DFT results

Ta3AlC2 MAX phase (+1% uniaxial strain along [0001]) was studied in optB88-vdW, where its density of states N(E) averaged over approximately E_F ± 0.4 eV equals 0.189 states/eV per atom.

Within BEEF-vdW, Mg2Ga2PN (Imma) is found to have a density of states N(E) averaged over approximately E_F ± 0.4 eV of 0.213 states/eV per atom.

MgPt3 (Fmmm) was studied in WC, where its density of states N(E) averaged over approximately E_F ± 0.4 eV equals 0.978 states/eV per atom.

PtPbSeTe (Amm2) was studied in optB88-vdW, where its density of states N(E) averaged over approximately E_F ± 0.4 eV equals 0.557 states/eV per atom.

Within r2SCAN, Mg4CuAg3Al4 (P2/m) is found to have a density of states N(E) averaged over approximately E_F ± 0.4 eV of 0.241 states/eV per atom, a frequency of the highest optical mode at Γ in the computed cell of 417.0 cm^-1 and an E_mix (ref. MgCuAl and MgAgAl, both Imma) of 5.078 meV atom⁻¹.

Within PBEsol, FeIn2 (Fmmm) (remark: not the ground state) is found to have a density of states N(E) averaged over approximately E_F ± 0.4 eV of 0.719 states/eV per atom, a G_H of 28.42 GPa, a VRH-averaged elastic modulus E of 75.22 GPa, a frequency of the highest optical mode at Γ in the computed cell of 232.4 cm^-1, a highest spin magnetic moment among all atomic sites of 1.916 μB and a Poisson's ratio (Hill) of 0.323.

La2Au4Zn2GaSn (C222) was studied in mBEEF, where its density of states N(E) averaged over approximately E_F ± 0.4 eV equals 0.524 states/eV per atom.

Within vdW-DF3-opt1, SiGe (Iba2) is found to have a density of states N(E) averaged over approximately E_F ± 0.4 eV of 0.181 states/eV per atom.

Au3AsSe4 (I-42m) was studied in rev-vdW-DF2, where its density of states N(E) averaged over approximately E_F ± 0.4 eV equals 0.465 states/eV per atom.

Within r2SCAN, Sc6CoNi3Zn2 (I4mm) (remark: doubtful: the cells may be in different spin or electronic states, so their differences needn't come from the stated change) is found to have a density of states N(E) averaged over approximately E_F ± 0.4 eV of 0.636 states/eV per atom, a frequency of the highest optical mode at Γ in the computed cell of 274.4 cm^-1 and an E_mix (ref. Sc3Co2Zn and Sc3Ni2Zn, both P4/mmm) of 19.07 meV atom⁻¹.

Within MS0, SrYPt2Zn (F222) is found to have a density of states N(E) averaged over approximately E_F ± 0.4 eV of 0.498 states/eV per atom.

Y4HfZrN6 (C2/m) (-3.6% biaxial strain in the (001) plane) was studied in PBEsol, where its density of states N(E) averaged over approximately E_F ± 0.4 eV equals 0.183 states/eV per atom, its strain energy per atom equals 50.12 meV atom⁻¹ and its average in-plane stress (tensile positive) equals -17.70 GPa.

Within LDA, Li3CrMo2O6 (C2/m) (remark: not the ground state) is found to have a density of states N(E) averaged over approximately E_F ± 0.4 eV of 0.249 states/eV per atom, a spin polarisation near the Fermi level of -23.39 % and a highest spin magnetic moment among all atomic sites of 1.815 μB.

Within LDA, TaNb2Mo2Rh (I4mm) (at 16 GPa) is found to have a density of states N(E) averaged over approximately E_F ± 0.4 eV of 0.663 states/eV per atom.

niobium diselenide (NbSe2) (P63/mmc) was studied in GFN1-xTB (tight binding), where its density of states N(E) averaged over approximately E_F ± 0.4 eV equals 1.004 states/eV per atom.

Sc2FeCuCo4C2 (I4/mmm) was studied in LDA, where its density of states N(E) averaged over approximately E_F ± 0.4 eV equals 0.637 states/eV per atom.

LiCoNiGe (F-43m) was studied in HSE06, where its density of states N(E) averaged over approximately E_F ± 0.4 eV equals 0.326 states/eV per atom and its frequency of the highest optical mode at Γ in the computed cell equals 492.0 cm^-1.

Ta2MoN3 (P-62c) was studied in LDA, where its density of states N(E) averaged over approximately E_F ± 0.4 eV equals 0.393 states/eV per atom.

Mn2Co4In3Ga3 (I4/mmm) was studied in HSEsol, where its density of states N(E) averaged over approximately E_F ± 0.4 eV equals 0.362 states/eV per atom, its spin polarisation near the Fermi level equals -46.06 % and its highest spin magnetic moment among all atomic sites equals 4.287 μB.

Zn4OTe3 (P-43m) was studied in OFR2, where its density of states N(E) averaged over approximately E_F ± 0.4 eV equals 0.294 states/eV per atom.

Within r²SCAN+D3(BJ)+SOC, Cd3In2GaBi3S3 (Cm) is found to have a density of states N(E) averaged over approximately E_F ± 0.4 eV of 0.054 states/eV per atom.

Within LDA, MnCdZnO3 (P-3m1) (on the lattice of MgCdZnO3) is found to have a density of states N(E) averaged over approximately E_F ± 0.4 eV of 0.265 states/eV per atom, a spin polarisation near the Fermi level of 88.78 % and a highest spin magnetic moment among all atomic sites of 4.316 μB.

Mg6HgO7 (I4/mmm) was studied in r²SCAN+rVV10, where its density of states N(E) averaged over approximately E_F ± 0.4 eV equals 0.026 states/eV per atom.

Within HSE06, Ba3FeBi2O9 (P-3m1) is found to have a density of states N(E) averaged over approximately E_F ± 0.4 eV of 0.061 states/eV per atom, a spin polarisation near the Fermi level of -38.20 %, a G_H of 75.42 GPa, a VRH-averaged elastic modulus E of 190.8 GPa, a single-crystal elastic constant C11 of 236.7 GPa and a single-crystal elastic constant C12 of 85.92 GPa.

Within TM, InAl5N4Sb2 (R3) is found to have a density of states N(E) averaged over approximately E_F ± 0.4 eV of 0.074 states/eV per atom.

Within PBEsol, ZrTi2O (Cmmm) is found to have a density of states N(E) averaged over approximately E_F ± 0.4 eV of 0.617 states/eV per atom.

Ba4Zn3CdSn4 (Imm2) was studied in PBEsol, where its density of states N(E) averaged over approximately E_F ± 0.4 eV equals 0.395 states/eV per atom, its G_H equals 25.48 GPa, its VRH-averaged elastic modulus E equals 62.69 GPa, its frequency of the highest optical mode at Γ in the computed cell equals 181.0 cm^-1, its Poisson's ratio (Hill) equals 0.231 and its polycrystalline longitudinal sound velocity equals 3.502 km/s.

Mg2LaHg2 (Fmmm) was studied in PBEsol, where its density of states N(E) averaged over approximately E_F ± 0.4 eV equals 0.713 states/eV per atom and its frequency of the highest optical mode at Γ in the computed cell equals 266.3 cm^-1.

HfV2Rh9 (P-3m1) was studied in vdW-DF, where its density of states N(E) averaged over approximately E_F ± 0.4 eV equals 0.750 states/eV per atom.

LaY2Rh3C6 (C2) was studied in LDA, where its density of states N(E) averaged over approximately E_F ± 0.4 eV equals 0.220 states/eV per atom.

Within PBEsol, PtSi2 (Fm-3m) is found to have a density of states N(E) averaged over approximately E_F ± 0.4 eV of 0.314 states/eV per atom and a frequency of the highest optical mode at Γ in the computed cell of 410.2 cm^-1.

MnZn6CoN2 (I4/mmm) was studied in LDA (remark: doubtful), where its density of states N(E) averaged over approximately E_F ± 0.4 eV equals 0.451 states/eV per atom, its spin polarisation near the Fermi level equals 4.02 % and its highest spin magnetic moment among all atomic sites equals 1.500 μB.